[r2SCAN+rVV10] bare NiAl(110), O atom (bonded to C; one of 4 alike) of intact adsorbed Mo(CO)6, coverage 1.08 per nm² (remark: at best metastable, as a reacted form is lower): r(O-C) = 1.14 Å, z − z(top heavy atom of the adsorbate-free surface) = 3.3 Å
[rev-vdW-DF2] CH3C(CH2)(CH3)N/t-WSi2(112) (Si-terminated): Bader net charge Q_ads = -1.97 e, ΔΦ_ads at an area of 1.24 nm² per adsorbate = -0.61 eV, largest harmonic frequency of the adsorbed species = 3013 cm-1
[DD-PBE0 on HSE06 geometries] rutile titania, W dopant on a Ti site (W_Ti), charge +1, spin 1/2, about D2h symmetry, nucleus: W with 6 O at 1.91 to 1.98 Å, part of the defect and with the most spin: Voronoi atomic spin population ρ = 0.572 electrons
[HSE06 on r2SCAN+rVV10 geometries] Al:ZrO2, monoclinic P21/c, with Al on 6.25% of cation sites, compensating V_O on 1.56% and uncompensated V_O on 3.12% of O sites, stress-free, one quasi-random Zr30Al2O61 cell (remark: not checked against measurements): highest occupied level relative to that of the polar Pca2_1 phase, aligned at the anions = 0.34 eV, conduction band minimum relative to that of the polar Pca21 phase (aligned at the anions) = 0.24 eV
[r2SCAN + T-matrix and Boltzmann transport] 3C-silicon carbide, P at an interstitial site (P_i), charge +5, no free-carrier scattering (remark: this method missed its lab check on dopants that give free carriers; the defect's scattering is probably a little low; may not be converged in the phonon mesh; rough, as it's largely extrapolated to long waves): k_L (300 K, defect conc. 1e21 cm⁻³) = 117 W/m-K
[DFT-r2SCAN] O-site F in amorphous In-Zn mixed oxide ([In]:[Zn] = 1:2), Fermi level at the conduction band minimum, against ½F2 and ½O2 (remark: a learned potential made the glass; not checked against measurements; some sites trap no further electrons): std. dev. of formation energy over sites, q = +1 = 0.27 eV
[DFT-HSE06] GeSi3 [P-4m2], Cu on Ge's site, an ordered alloy, with the pure elements as reservoirs (remark: not checked against measurements): formation energy with the Fermi level at midgap = 2.54 eV, lowest-formation-energy charge state at midgap = -1 e, energy of formation for net charge 0 with the electron chemical potential at the VBM = 2.59 eV, energy of formation for net charge -1 with the electron chemical potential at the VBM = 3.00 eV, energy of formation for net charge -2 with the electron chemical potential at the VBM = 3.83 eV
[transition-state theory on ωB97M-V//r2SCAN+rVV10 with a CCSD(T) cluster correction] α-cristobalite SiO2(101) with 4.9 Si-CH3 per nm², etch step (*O)3Si(CH3) + HF(g) → (*O)3SiF + CH4(g) (HF replacing CH3), 1.63 nm² cell (remark: r2SCAN+rVV10 missed its lab check on barriers): log10(rate/s⁻¹) per free site, from the gas at 1 Torr and 25 °C = -27.6, log10(rate/s⁻¹) per free site, from the gas at 1 Torr and 250 °C = -14.7, log10(rate/s⁻¹) per free site, from the gas at 1 Torr and 600 °C = -7.8, log10 of the rate constant (s⁻¹) from the adsorbed state at 25 °C = -24.0, log10 of the rate constant (s⁻¹) from the adsorbed state at 250 °C = -8.6, log10 of the rate constant (s⁻¹) from the adsorbed state at 600 °C = -0.5
[CCSD(T)//ωB97X-D3(BJ)] dissociative ionization of gas-phase TeOF3 by electron impact to give TeOF2⁺ + F + 2e⁻ (remark: not checked against measurements): thermochemical onset at 0 K = 12.94 eV
[r2SCAN+rVV10] clean Cu(111), inhibitor layer of phenol (bound by phenol → C6H5O* + ½ H2), 1.48 nm² cell (remark: this method missed its lab check on layers' densities and losses): mean reaction energy of the molecules added between 0 and 0.7 per nm² = -0.79 eV, mean reaction energy of the molecules added between 0.7 and 1.3 per nm² = -0.85 eV, mean reaction energy of the molecules added between 1.3 and 2 per nm² = -0.80 eV, mean reaction energy of the molecules added between 2 and 2.7 per nm² = -0.61 eV, mean reaction energy of the molecules added between 2.7 and 3.4 per nm² = -0.66 eV, mean reaction energy of the molecules added between 3.4 and 4 per nm² = -0.52 eV
[RPBE ΔSCF on r2SCAN+rVV10 geometries] clean Pt(111), O atom (in CO; bonded to C) of the adsorbed product of the step Ru(dmbd)(CO)3 → Ru(dmbd)(CO)2* + CO* (dmbd = 2,3-dimethylbutadiene), coverage 0.94 per nm² (remark: its lab check passed, but had no case like this; the program warned about the relaxation's electronic state; the product may have lower forms): O 1s XPS peak position on a Fermi-referenced binding-energy scale calibrated with one measured line = 530.42 eV
[ωB97X-D3(BJ)] WCl4···SiH3Cl product complex formed by gas-phase abstraction from WCl5 by SiH3, triplet: molar entropy at 298 K and 1 bar referenced to the isolated reactants = -132.5 J/(mol K), net Hirshfeld charge on the first reactant moiety = -0.18 e, net unpaired spin population on the atoms from the first reactant = 1.99
[DFT-r2SCAN] Cu substituting for Si at the Σ19 (331)[1-10] symmetric tilt grain boundary in diamond-cubic Si, most stable site, charge 0, one solute atom per 0.97 nm²: nearest Si neighbor distance of the Cu solute = 2.28 Å, Bader charge of the copper solute = -0.36 e, on-site moment of the Cu solute by Hirshfeld population analysis = 0.10 μ_B, Voronoi volume of the Cu solute = 19.2 Å³
[r2SCAN on r2SCAN+rVV10 geometries] monoclinic HfO2(-111) hydroxylated to 2.3 bridged and 2.3 terminal OH groups/nm², O atom (in C7H12HfNO; bonded to H and Hf, and to Hf of the surface) of the adsorbed product of the step O-Hf(C5H5)(NMe2)2* + H2O → O-Hf(C5H5)(NMe2)(OH)* + HNMe2 (earlier: HfCp(NMe2)3 binds at O-H and loses NMe2 as HNMe2), coverage 0.76 per nm² (remark: the product may have lower forms): Bader effective charge of oxygen in the ground state = -1.30 e, Bader charge on core-ionised O, counting the hole's positive charge = -0.98 e, Bader electrons gained by the adsorbate upon core-hole creation (overestimates the charge transfer) = 0.21
[RPBE on r2SCAN geometries] vanadium aluminum carbide (V2AlC) [#194], Si dopant on a vanadium site (Si_V) (remark: not checked against measurements): defect formation energy of dissolved Si, chemical potentials fixed by bulk Si and bulk V = 2.73 eV
[r2SCAN-D4/SMD//B3LYP-D4 with no outer waters] aqueous conversion of [FeF3(H2O)2]⁻ (trigonal bipyramidal, quintet) to [FeF3(H2O)3]⁻ (octahedral, quintet), balanced by liquid water (remark: not checked against measurements): standard Gibbs free energy change at 25 °C = 15.1 kJ mol⁻¹